First-principles data

K2OsO2Cl4 (space group I4/mmm, no. 139), (101)-oriented surface, d_slab = 16.3 Å by DFT (r2SCAN) -> ionization potential 6.34 eV
CsLaTe2 (space group R-3m, no. 166), (11-20)-oriented surface, d_slab = 14.1 Å by DFT (r2SCAN) -> ionization potential 4.33 eV
AcFI2, Br(I) center in a sheet, 1 in every 18 substituted by hybrid DFT (HSE06) -> ionization potential 7.40 eV
AuPS2 (space group Pm, no. 6), two-dimensional (2D) nanosheet, 2-layer-thick film by r²SCAN+D3(BJ) (remark: doubtful) -> ionization potential 4.86 eV
ScInZnSe3 (space group P21/m, no. 11), (100)-oriented surface, d_slab = 14.6 Å by DFT (r2SCAN) -> ionization potential 5.17 eV
SnSiGe2 (space group P-3m1, no. 164), (10-10)-oriented surface, hydrogen-terminated film, 3.6 Å thick by hybrid DFT (HSE06) -> ionization potential 5.13 eV
AgAlO2, (100) film, about 11 Å thick by HSE12+SOC -> ionization potential 6.46 eV
KGaPo2 (space group I4/mcm, no. 140), (101)-oriented surface, d_slab = 8.2 Å by DFT (r2SCAN) -> ionization potential 4.66 eV
ZrO2 (space group C2/m, no. 12), (010)-oriented surface, d_slab = 10.4 Å by TASK -> ionization potential 5.70 eV
LiC2HO2 (space group P-1), (010) surface, 14.1 Å film by r²SCAN+rVV10 -> ionization potential 6.64 eV
NaRuBi2O6 (space group P21/c), (001) surface, 16.0 Å film by hybrid DFT (HSE06) (remark: not the ground state) -> ionization potential 5.18 eV
InCrO3 (space group Pnma, no. 62), (100)-oriented surface, d_slab = 5.4 Å by hybrid DFT (HSE06) (remark: not the ground state) -> ionization potential 6.21 eV